[WC] alpha-quartz silica (P3221) (remark: doubtful: it includes the strain energy of another functional's geometry): energy difference ΔE with respect to the P6222 phase = -22.77 meV/atom
[rSCAN] tetragonal tungsten disilicide (remark: doubtful: it includes the strain energy of another functional's geometry): energy difference ΔE with respect to the P6222 phase = -61.20 meV/atom